Simulation summary

LDA gives an antiparallel bilayer of H-WTe2 on GaS in AbbA CbC stacking (sites lettered from the bottom, anions in capitals, strained to a common lattice) (remark: not checked against measurements) a total energy minus that of the AbbA BaB structure of 23.25 meV per unit cell, a spacing of the atomic planes bounding the van der Waals gap of 3.280 Å, an electrostatic potential of the top vacuum region relative to the bottom one of 15.2 mV, an interlayer C-mode frequency (rigid-layer approximation) of 12.2 cm-1 and a rigid-layer LBM frequency of 23.1 cm-1.